DFT results

Within optPBE-vdW, TiNb3Mo2C3 [#156] is found to have a cell volume per atom of 13.5 Å3/atom.

Within HISS, CrMo3Ru2 [#166] (+1.2% isotropic strain within the (11-20) plane) is found to have a calculated E_gap of 0.00 eV.